Computed values

Fe2 Ni4 Pd1 Pt1 (Pmm2), 1/1 superlattice; EAM (force field); Voigt–Reuss–Hill shear modulus: 53.90 GPa; VRH-averaged elastic modulus E: 146.1 GPa; ω$_{max}$(Γ) of the simulation cell: 286.8 cm^-1; polycrystalline Poisson's ratio ν (Hill average): 0.355; longitudinal wave speed c$_{L}$ in a polycrystal: 4.607 km/s; speed of sound (shear waves, polycrystal): 2.184 km/s
Ti2Ta2Si3Ge (Pm); PET-MAD-S 1.6 (machine-learned potential); Voigt–Reuss–Hill shear modulus: 74.90 GPa; VRH-averaged elastic modulus E: 192.1 GPa; polycrystalline Poisson's ratio ν (Hill average): 0.282; longitudinal wave speed c$_{L}$ in a polycrystal: 5.518 km/s; speed of sound (shear waves, polycrystal): 3.038 km/s; Θ$_{D}$ (elastic): 402.5 K